First-principles data

Co grown pseudomorphically on Ni(100); DFT-PBEsol (remark: the same calculation in r2SCAN+rVV10 missed its lab check on wetting); energy per atom to add monolayer 1 from the unstrained bulk metal (negative if it wets) 0.15 eV; change in surface energy from the first monolayer, against the bulk metal 0.40 J/m²; binding energy per atom of the first monolayer against free atoms (positive if bound) 5.67 eV; energy per atom to bury the first monolayer under the substrate's top layer -0.21 eV
pseudomorphic Ir on bare TaC(100); r²SCAN+rVV10 (remark: this method missed its lab check on wetting); energy per atom to add monolayer 1 from the unstrained bulk metal (negative if it wets) 1.04 eV; energy per atom to add monolayer 2 from the unstrained bulk metal 0.86 eV; energy per atom to add monolayer 3 from the unstrained bulk metal 0.11 eV; change in surface energy from the first monolayer, against the bulk metal 1.68 J/m²; binding energy per atom of the first monolayer against free atoms (positive if bound) 6.54 eV
Mg grown pseudomorphically on Ti(0001); r²SCAN+rVV10 (remark: this method missed its lab check on wetting; the slab's magnetism may be an artefact); energy per atom to add monolayer 1 from the unstrained bulk metal (negative if it wets) -0.32 eV; energy per atom to add monolayer 2 from the unstrained bulk metal -0.02 eV; energy per atom to add monolayer 3 from the unstrained bulk metal 0.05 eV; change in surface energy from the first monolayer, against the bulk metal -0.69 J/m²; binding energy per atom of the first monolayer against free atoms (positive if bound) 2.14 eV; energy per atom to bury the first monolayer under the substrate's top layer 0.81 eV
epitaxial Fe film lattice-matched in plane to bare Ti-terminated TiN(111); r²SCAN+rVV10 (remark: this method missed its lab check on wetting; the slab's magnetism may be an artefact); energy per atom to add monolayer 1 from the unstrained bulk metal (negative if it wets) 0.39 eV; energy per atom to add monolayer 2 from the unstrained bulk metal 0.24 eV; energy per atom to add monolayer 3 from the unstrained bulk metal 0.46 eV; change in surface energy from the first monolayer, against the bulk metal 0.81 J/m²; binding energy per atom of the first monolayer against free atoms (positive if bound) 4.49 eV
Co grown pseudomorphically on Ir(110); DFT-PBEsol (remark: the same calculation in r2SCAN+rVV10 missed its lab check on wetting); energy per atom to add monolayer 1 from the unstrained bulk metal (negative if it wets) -0.28 eV; energy per atom to add monolayer 2 from the unstrained bulk metal 0.37 eV; change in surface energy from the first monolayer, against the bulk metal -0.43 J/m²; binding energy per atom of the first monolayer against free atoms (positive if bound) 6.10 eV; energy per atom to bury the first monolayer under the substrate's top layer 0.52 eV
Ag grown pseudomorphically on Al(110); DFT-PBEsol (remark: the same calculation in r2SCAN+rVV10 missed its lab check on wetting); energy per atom to add monolayer 1 from the unstrained bulk metal (negative if it wets) -0.23 eV; energy per atom to add monolayer 2 from the unstrained bulk metal 0.11 eV; energy per atom to add monolayer 3 from the unstrained bulk metal 0.00 eV; change in surface energy from the first monolayer, against the bulk metal -0.32 J/m²; binding energy per atom of the first monolayer against free atoms (positive if bound) 3.32 eV; energy per atom to bury the first monolayer under the substrate's top layer 0.13 eV
pseudomorphic Al on TiN(111) with a full monolayer of O on the next N sites; r²SCAN+rVV10 (remark: this method missed its lab check on wetting; an idealized termination); energy per atom to add monolayer 1 from the unstrained bulk metal (negative if it wets) -0.07 eV; energy per atom to add monolayer 2 from the unstrained bulk metal 0.28 eV; energy per atom to add monolayer 3 from the unstrained bulk metal 0.03 eV; change in surface energy from the first monolayer, against the bulk metal -0.15 J/m²; binding energy per atom of the first monolayer against free atoms (positive if bound) 3.81 eV
pseudomorphic Fe on Pd(110); RPBE (remark: the same calculation in r2SCAN+rVV10 missed its lab check on wetting; the program warned about an electronic state; the slab's magnetism may be an artefact); energy per atom to add monolayer 1 from the unstrained bulk metal (negative if it wets) -0.03 eV; change in surface energy from the first monolayer, against the bulk metal -0.04 J/m²; binding energy per atom of the first monolayer against free atoms (positive if bound) 4.30 eV
Ru grown pseudomorphically on Ta(100); rev-vdW-DF2 (remark: the same calculation in r2SCAN+rVV10 missed its lab check on wetting); energy per atom to add monolayer 1 from the unstrained bulk metal (negative if it wets) -0.78 eV; energy per atom to add monolayer 2 from the unstrained bulk metal 0.91 eV; energy per atom to add monolayer 3 from the unstrained bulk metal 0.61 eV; change in surface energy from the first monolayer, against the bulk metal -1.15 J/m²; binding energy per atom of the first monolayer against free atoms (positive if bound) 7.94 eV; energy per atom to bury the first monolayer under the substrate's top layer 0.42 eV
Mo grown pseudomorphically on Re(0001); r²SCAN+rVV10 (remark: this method missed its lab check on wetting); energy per atom to add monolayer 1 from the unstrained bulk metal (negative if it wets) 0.30 eV; energy per atom to add monolayer 2 from the unstrained bulk metal 0.36 eV; energy per atom to add monolayer 3 from the unstrained bulk metal 0.40 eV; change in surface energy from the first monolayer, against the bulk metal 0.74 J/m²; binding energy per atom of the first monolayer against free atoms (positive if bound) 5.68 eV; energy per atom to bury the first monolayer under the substrate's top layer 0.29 eV
Mo grown pseudomorphically on Fe(100); r²SCAN+rVV10 (remark: this method missed its lab check on wetting); energy per atom to add monolayer 1 from the unstrained bulk metal (negative if it wets) 0.68 eV; energy per atom to add monolayer 2 from the unstrained bulk metal 0.50 eV; energy per atom to add monolayer 3 from the unstrained bulk metal 0.47 eV; change in surface energy from the first monolayer, against the bulk metal 1.35 J/m²; binding energy per atom of the first monolayer against free atoms (positive if bound) 5.30 eV; energy per atom to bury the first monolayer under the substrate's top layer 0.05 eV
V grown pseudomorphically on Mg(0001); rev-vdW-DF2 (remark: the same calculation in r2SCAN+rVV10 missed its lab check on wetting); energy per atom to add monolayer 1 from the unstrained bulk metal (negative if it wets) 2.02 eV; energy per atom to add monolayer 2 from the unstrained bulk metal -0.05 eV; energy per atom to add monolayer 3 from the unstrained bulk metal 0.73 eV; change in surface energy from the first monolayer, against the bulk metal 3.67 J/m²; energy per atom to bury the first monolayer under the substrate's top layer -0.51 eV
Cu grown pseudomorphically on Ta(110); DFT-PBEsol (remark: the same calculation in r2SCAN+rVV10 missed its lab check on wetting); energy per atom to add monolayer 1 from the unstrained bulk metal (negative if it wets) -0.14 eV; energy per atom to add monolayer 2 from the unstrained bulk metal 0.20 eV; energy per atom to add monolayer 3 from the unstrained bulk metal 0.40 eV; change in surface energy from the first monolayer, against the bulk metal -0.30 J/m²; binding energy per atom of the first monolayer against free atoms (positive if bound) 4.22 eV; energy per atom to bury the first monolayer under the substrate's top layer 0.93 eV
epitaxial Ag film lattice-matched in plane to bare Ti-terminated TiN(111); RPBE (remark: the same calculation in r2SCAN+rVV10 missed its lab check on wetting; the slab's magnetism may be an artefact); energy per atom to add monolayer 1 from the unstrained bulk metal (negative if it wets) -0.62 eV; energy per atom to add monolayer 2 from the unstrained bulk metal -0.05 eV; energy per atom to add monolayer 3 from the unstrained bulk metal 0.03 eV; change in surface energy from the first monolayer, against the bulk metal -1.28 J/m²; binding energy per atom of the first monolayer against free atoms (positive if bound) 2.63 eV
W grown pseudomorphically on Re(0001); RPBE (remark: the same calculation in r2SCAN+rVV10 missed its lab check on wetting); energy per atom to add monolayer 1 from the unstrained bulk metal (negative if it wets) 0.44 eV; energy per atom to add monolayer 2 from the unstrained bulk metal 0.35 eV; energy per atom to add monolayer 3 from the unstrained bulk metal 0.42 eV; change in surface energy from the first monolayer, against the bulk metal 1.04 J/m²; binding energy per atom of the first monolayer against free atoms (positive if bound) 7.22 eV; energy per atom to bury the first monolayer under the substrate's top layer 0.17 eV
Ni grown pseudomorphically on V(100); rev-vdW-DF2 (remark: the same calculation in r2SCAN+rVV10 missed its lab check on wetting); energy per atom to add monolayer 1 from the unstrained bulk metal (negative if it wets) -0.54 eV; energy per atom to add monolayer 2 from the unstrained bulk metal 0.05 eV; energy per atom to add monolayer 3 from the unstrained bulk metal 0.18 eV; change in surface energy from the first monolayer, against the bulk metal -0.97 J/m²; energy per atom to bury the first monolayer under the substrate's top layer 0.60 eV
Rh grown pseudomorphically on Ru(0001); r²SCAN+rVV10 (remark: this method missed its lab check on wetting); energy per atom to add monolayer 1 from the unstrained bulk metal (negative if it wets) -0.30 eV; energy per atom to add monolayer 2 from the unstrained bulk metal 0.06 eV; energy per atom to add monolayer 3 from the unstrained bulk metal 0.03 eV; change in surface energy from the first monolayer, against the bulk metal -0.75 J/m²; binding energy per atom of the first monolayer against free atoms (positive if bound) 6.08 eV; energy per atom to bury the first monolayer under the substrate's top layer 0.45 eV
pseudomorphic Au on Pt(111); rev-vdW-DF2 (remark: the same calculation in r2SCAN+rVV10 missed its lab check on wetting); energy per atom to add monolayer 1 from the unstrained bulk metal (negative if it wets) -0.28 eV; energy per atom to add monolayer 2 from the unstrained bulk metal -0.03 eV; energy per atom to add monolayer 3 from the unstrained bulk metal 0.04 eV; change in surface energy from the first monolayer, against the bulk metal -0.67 J/m²; binding energy per atom of the first monolayer against free atoms (positive if bound) 3.65 eV; energy per atom to bury the first monolayer under the substrate's top layer 0.30 eV
Ti grown pseudomorphically on Al(111); r²SCAN+rVV10 (remark: this method missed its lab check on wetting); energy per atom to add monolayer 1 from the unstrained bulk metal (negative if it wets) 0.34 eV; energy per atom to add monolayer 2 from the unstrained bulk metal -0.03 eV; energy per atom to add monolayer 3 from the unstrained bulk metal 0.08 eV; change in surface energy from the first monolayer, against the bulk metal 0.80 J/m²; binding energy per atom of the first monolayer against free atoms (positive if bound) 4.53 eV; energy per atom to bury the first monolayer under the substrate's top layer -0.85 eV